Calculated properties

[HSE06 on r²SCAN geometries] a-InGaZnO₄ (low density, 5.53 g/cc), O atom (bonded to 1 Ga and 2 Zn; 3.41 Å from the defect) at an O vacancy (charge +2; the missing O was bonded to 2 Ga and 2 Zn; nearest metals Zn at 2.1 Å, Ga at 2.3 Å, Ga at 2.4 Å, Zn at 2.4 Å and Ga at 2.9 Å) (remark: such values missed their lab check; a learned potential made the glass): quadrupole coupling C_Q of ¹⁷O = 3.55 MHz